Calculated properties

Negative charge carriers (e⁻) in BaZnOSe [Cmcm] was studied in r2SCAN + spin-orbit coupling, where its Seebeck coefficient at 600 K (doping 1e+18 per cm³) equals -498 μV/K, its Seebeck coefficient at 600 K (doping 1e+19 per cm³) equals -305 μV/K and its Seebeck coefficient at 600 K (doping 1e+20 per cm³) equals -138 μV/K.